{"formula": "Pd9AuSb2", "sg": "P4/mmm", "xc": "r2SCAN", "N_4d(EF) of Pd in states/(eV·Pd atom)": 0.46, "N_5d(EF) of Au in states/(eV·Au atom)": 0.21, "N_5s(EF) of Sb in states/(eV·Sb atom)": 0.060, "N_5p(EF) of Sb in states/(eV·Sb atom)": 0.20}
{"formula": "FrAgCu2Cl4", "sg": "I222", "xc": "r2SCAN+rVV10", "calculated Eg [eV]": 2.4}